Calculated properties

Crystal & Symmetry & Case & Theory & Remark & Result \\
\hline
0.25 ML O(fcc)/Pt(111)-(2×2) & - & C atom (in C8H10O2Ru; bonded to 2 H, C and Ru; one of 2 alike) of the adsorbed product of the step Ru(dmbd)(CO)3 → Ru(dmbd)(CO)2* + CO* (dmbd = 2,3-dimethylbutadiene), surface coverage 0.94 nm⁻² & PBEsol ΔSCF on r2SCAN+rVV10 geometries & not checked against measurements; the program warned about the relaxation's electronic state; the product may have lower forms & core-level C 1s binding-energy shift (relative to C bonded to 2 H, C and Ru in gaseous Ru(dmbd)(CO)3, after adding the adsorbate-free surface's work function) -0.24 eV \\
wurtzite gallium mononitride & P63mc & osmium-for-gallium substitution (OsGa), charge +1, atom: N with 1 Os at 1.96 Å and 3 Ga at 1.98 to 1.99 Å, 2.0 Å from the defect & HSE06 ΔSCF on r2SCAN geometries & such values missed their lab check & N 1s XPS chemical shift relative to the defect-free host 0.93 eV \\
pristine (111) facet of Ir & - & ordered monolayer of the thiol C11H22S (R-SH → RS* + ½ H2, R = undec-10-enyl), surface density 5.24 molecules per nm², 1 in each cell & rev-vdW-DF2 & not checked against measurements & bare-surface work function Φ_0 5.79 eV \\
a 2-atom Sb cluster on Ru(0001), with a quarter layer of O in hcp hollows (2×2) & - & unreacted with the surface & DFT (PBEsol) & the same calculation in r2SCAN+rVV10 missed its lab check; rests on an intact structure that is metastable against reacting with the surface & heaped or upright minus flat-lying energy difference 3.15 eV \\
adsorbate-free β-Si3N4(0001) & - & surface Si atom (bonded to 3 N, and to C of the adsorbate; 0.3 Å below the adsorbate-free surface's top heavy atom) beside intact adsorbed SiMe4, surface coverage 0.67 nm⁻² & r2SCAN on r2SCAN+rVV10 geometries & the surface is metastable, as it has a lower form; at best metastable, as a reacted form is lower & Q_Bader of Si (ground state) 2.98 e; Bader atomic charge q(Si) in the core-hole final state, hole charge counted 2.70 e \\
zinc-blende GaAs & F-43m & Os on Ga's site, charge 0, spin 1/2, about C3v symmetry, nucleus: Ga with 4 As at 2.45 to 2.46 Å, 4.09 Å from the atom with the most spin, mean of 3 alike & r2SCAN on HSE06 geometries & sensitive to the k-mesh; the isotropic part lacks core polarization; in a test radical the isotropic part was over 25% off the all-electron value & ⁶⁹Ga isotropic hyperfine coupling 244 MHz; ⁶⁹Ga anisotropic hyperfine parameter b (A∥ = a + 2b) 8.59 MHz \\
initially adsorbate-free p(2×2) buckled-dimer Si0.5Ge0.5(100), bearing 1.6 adsorbed Cl atoms per nm² & - & reaction HCl(g) → Cl(surface) + 1/2 H2(g), 1.23 nm² surface cell & r2SCAN+rVV10 & this method missed its lab check on metals; one random arrangement of the alloy & average reaction energy from zero to this coverage -1.61 eV \\
a-InGaZnO4 (low density, 5.53 g/cc) & - & O atom (neighbours Ga at 1.83 Å (which has 5 O), In at 2.12 Å (6 O), In at 2.13 Å (5 O)), melt-quench model no. 6, without defects, 1 eV smearing, energy calibration from the experimental ZnO peak position & r2SCAN with half a core hole & not checked against measurements; a learned potential made the glass & O K-edge σ_abs at peak 1 of 3 1.14 Mb; σ_abs at O K-edge peak 2 of 3 0.94 Mb; O K-edge XANES peak cross-section (peak 3 of 3) 0.75 Mb \\
interstitial H in amorphous In-Ga-Zn-O with an In:Ga:Zn atomic ratio of 3:2:1 & - & 174-atom supercell, sample 3 & HISS + transition-state theory with r2SCAN prefactors & a learned potential made the glass; the activation energy is too high, to judge by measurements & common logarithm of the pre-exponential diffusion constant D₀ in cm² s⁻¹, charge state +1, 100 to 400 °C -0.5 \\
OH-functionalized amorphous SiO2 (4.1 groups/nm²) & - & reaction O-H* + O-Al(acac)2* → (O)2Al(acac)* + Hacac (later ligand exchange; following O-H* + Al(acac)3 → O-Al(acac)2* + Hacac; the grafted Al is bonded to one O of the surface), 1.45 nm² supercell & HSE06-D3(BJ)//r2SCAN+rVV10 & not checked against measurements; may be largely strain; one patch of a glass that a learned potential made & ΔE_rxn (to separated products) 1.85 eV; reaction energy with the products still adsorbed 1.13 eV; E_des of the gas-phase product 0.72 eV \\
orthorhombic titanium monosilicide & Pnma & hafnium-for-titanium substitution (HfTi) & PBEsol on r2SCAN geometries & not checked against measurements & defect formation energy of dissolved Hf, chemical potentials fixed by bulk Hf and bulk Ti 0.10 eV \\
ligand redistribution RhF6(g) + SiH(CH3)3(g) → RhHF5(g) + SiF(CH3)3(g) & - & - & ωB97X-D3(BJ) & a species has a lower, rearranged form & change in entropy from reactants to products at 298 K and 1 bar 42.4 J/(mol K); zero-point energy correction to the reaction enthalpy -3.3 kJ mol⁻¹ \\
gas-phase dissociative electron attachment e⁻ + SbH2(NHtBu) → SbH2 + NHtBu⁻ & - & - & r2SCAN-D4//ωB97X-D3(BJ) & not checked against measurements & 0 K thermochemical threshold energy 1.47 eV \\
interstitial O near the interface of amorphous Al2O3 on amorphous In3GaZn2O8 & - & 2.2 Å into the amorphous Al2O3 from interface 1, bonded to 1 Al + 1 In + 1 O at charge +2, bonded to 2 Al + 1 In at charge -2 & HSE06 hybrid DFT & one site in one model; this method missed its lab check & disproportionation energy U_eff for 2 D^q → D^(q+1) + D^(q−1), q = +1 1.17 eV \\
ligand redistribution ReF6(g) + AlCl3(g) → ReClF5(g) + AlCl2F(g) & - & - & ωB97X-D3(BJ) & - & transition-state entropy at 298 K and 1 bar (relative to the separated reactants, doublet path, step 1 of 2) -164.6 J/(mol K); zero-point contribution to the transition-state enthalpy (relative to the separated reactants, doublet path, step 1 of 2) 6.8 kJ/mol \\
Si4O5N2-covered Si(001) & - & Si atom (bonded to 1 N at 1.74 Å and 3 Si at 2.34 to 2.51 Å; bonded to the added N; 1.1 Å into the Si from the interface) at an O vacancy with added NH (charge 0; 0.2 Å into the amorphous Si4O5N2 from the interface) in a stack & PBEsol ΔSCF on HSE06 geometries & atoms' shifts narrowly missed their lab check; one small model of the interface; the frozen core made Si's shifts 12% too large in test molecules & Si 2p core-level shift relative to the same atom in the defect-free structure -0.39 eV; initial-state contribution to the Si 2p core-level shift relative to the same atom without the defect -0.34 eV; ΔE_B^final(Si 2p), screening term only, vs. the same atom without the defect -0.05 eV \\